{"compound": "ScGa6Al", "space_group": "P4/mmm", "method": "r²SCAN", "volume-normalised absorption cross-section of a small spherical particle in water over 400–700 nm [μm²/μm³]": 5.7, "volume-normalised absorption cross-section of a small spherical particle in water over 700–1350 nm [μm²/μm³]": 1.6}
{"compound": "Mg5Al9", "space_group": "R-3m", "method": "r²SCAN", "volume-normalised absorption cross-section of a small spherical particle in water over 400–700 nm [μm²/μm³]": 5.2, "volume-normalised absorption cross-section of a small spherical particle in water over 700–1350 nm [μm²/μm³]": 1.5}
{"compound": "MgAg12In3", "space_group": "P4/mmm", "method": "r²SCAN", "volume-normalised absorption cross-section of a small spherical particle in water over 400–700 nm [μm²/μm³]": 22, "volume-normalised absorption cross-section of a small spherical particle in water over 700–1350 nm [μm²/μm³]": 1.5}
{"compound": "BaZn2Si2", "space_group": "I4/mmm", "method": "r²SCAN", "volume-normalised absorption cross-section of a small spherical particle in water over 400–700 nm [μm²/μm³]": 10, "volume-normalised absorption cross-section of a small spherical particle in water over 700–1350 nm [μm²/μm³]": 5.0}
{"compound": "Pd3Pt2In", "space_group": "P21/m", "method": "r²SCAN", "volume-normalised absorption cross-section of a small spherical particle in water over 400–700 nm [μm²/μm³]": 17, "volume-normalised absorption cross-section of a small spherical particle in water over 700–1350 nm [μm²/μm³]": 3.8}
{"compound": "Ba2PtBiN", "space_group": "P4/mmm", "method": "r2SCAN+rVV10", "volume-normalised absorption cross-section of a small spherical particle in water over 400–700 nm [μm²/μm³]": 19, "volume-normalised absorption cross-section of a small spherical particle in water over 700–1350 nm [μm²/μm³]": 3.6}
{"compound": "Sc5ZrIr6", "space_group": "Immm", "method": "r²SCAN", "volume-normalised absorption cross-section of a small spherical particle in water over 400–700 nm [μm²/μm³]": 19, "volume-normalised absorption cross-section of a small spherical particle in water over 700–1350 nm [μm²/μm³]": 5.2}
{"compound": "Sr2MgPd4Zn3", "space_group": "P-4m2", "method": "r²SCAN", "volume-normalised absorption cross-section of a small spherical particle in water over 400–700 nm [μm²/μm³]": 28, "volume-normalised absorption cross-section of a small spherical particle in water over 700–1350 nm [μm²/μm³]": 4.7}